First-principles data

* Co2Zn in P-3m1, (01-13) surface: r²SCAN+rVV10 surface energy σ 2.2 J/m2
* Hf₂Ni₉Zr(0001) surface in #194, NSP calculation: r²SCAN surface energy σ 2.2 J/m2
* Co₂SiZn(101̄0) surface in #187: r²SCAN surface energy σ 1.6 J/m2
* Cs₄SiTe₄(411) surface in #215: r²SCAN+rVV10 surface energy σ 0.2 J/m2
* Cr₆Ge₆HfTi₅(101) surface in #38: r²SCAN surface energy σ 1.8 J/m2
* ZnWO4 in P2/c, (010) surface: r²SCAN surface energy σ 0.5 J/m2
* BaPtI4 in I4/mcm, (101) surface: r²SCAN surface energy σ 0.2 J/m2
* BeCN₂(010) surface in #7: r²SCAN surface energy σ 1.9 J/m2